First-principles data

DFT-r2SCAN predicts that a substitutional oxygen impurity at the nitrogen site in Hf4BN2 [Cmcm, orthorhombic] (1 of 12 replaced) has a substitution energy of -1.32 eV.
DFT-PBEsol gives the (010) surface of ZnTe [Pmmn] (6.6 Å film) an ionization energy of 5.27 eV. In experiments on ZnTe (cubic), the ionisation energy is 5.76 eV (298 K, photoelectric threshold).
PET-MAD-S 1.6 (machine-learned potential) gives Cu substituting for Zn in VIr2Zn [P4/mmm] (1 in 8) a substitution energy of 0.68 eV.
DFT-HSE06 predicts that a neutral boron interstitial in Ta2WSe4Te2 [P3m1, trigonal] (supercell size: 36 atoms, reference: pure elements) (remark: doubtful: it includes the strain energy of another functional's geometry) has a defect formation energy of 1.01 eV.